{"formula": "PuLiBr5", "sg": "C2/c", "xc": "r2SCAN+U", "saturation magnetization [T]": 0.18}